Computed values

a single Mo adatom on Mo(110) with W in a quarter of its top layer by RPBE (remark: the same calculation in r2SCAN+rVV10 missed its lab check on metal adatoms; the added element's arrangement is assumed) => adsorption energy from the free atom (negative if bound) -4.764 eV
alpha-quartz silica in P3_221, C-Li pair (C_Si–Li_i), charge +1, C2 symmetry, local vibrational mode: the 2nd highest of 3, in a phonon gap by RPBE at r²SCAN's lattice (remark: its lab check passed, but had no case like this) => harmonic wavenumber 904 cm-1